Simulation summary

r2SCAN with HSE06 band edges run on indium aluminum nitride (InAl7N8) (No. 8), substitutional vanadium impurity at the Al site, an ordered alloy, on the 4b site with 4 N neighbours at a mean 1.90 Å (remark: this method missed its lab check) finished: highest stable charge state = 2 e, q_min (lowest stable charge state) = -1 e
r2SCAN with HSE06 band edges run on tetragonal barium titanate, substitutional Ca impurity at the Ba site (remark: the perfect host is probably unstable at 0 K; the carriers may be the host's own; a charge may not be stable) finished: highest stable charge state = 2 e
DD-RSH-CAM run on zinc-blende AlP (F-43m), Re on Al's site finished: highest stable charge state = 2 e
HSE06 run on magnesium zinc oxide (MgZnO2) (No. 26), substitutional S impurity at the O site, an ordered alloy, on the 2a site with 2 Mg + 2 Zn neighbours at a mean 1.98 Å finished: highest stable charge state = 2 e, q_min (lowest stable charge state) = 0.00 e
r2SCAN with HSE06 band edges run on PbZrO3 (Pbam), Er on Pb's site, on the 4h site with 8 O neighbours at a mean 2.73 Å (remark: the carriers may be the host's own; this method missed its lab check) finished: highest stable charge state = 1 e
DD-RSH-CAM run on indium aluminum phosphide (InAl3P4) (No. 215), substitutional La impurity at the In site, an ordered alloy finished: highest stable charge state = 1 e, q_min (lowest stable charge state) = 0.00 e
r2SCAN with HSE06 band edges run on InAlP2 (P-4m2), Bi on Al's site finished: highest stable charge state = 2 e, q_min (lowest stable charge state) = 0.00 e
HSE06 run on ferroelectric LiTaO3 (R3c), interstitial As (remark: a lower state may be missing; the guest may have taken a host atom's site; this method missed its lab check) finished: highest stable charge state = 5 e